r²SCAN+rVV10 predicts that KP7 in P21/m has a density of 2.04 g/cm3, an energy relative to competing phases of 35 meV atom⁻¹ and a cohesion energy of 3.42 eV per atom.
optB86b-vdW predicts that GeTe3I2 in P-3m1, trigonal has a density of 5.62 g/cm3 and an energy relative to competing phases of 49 meV atom⁻¹.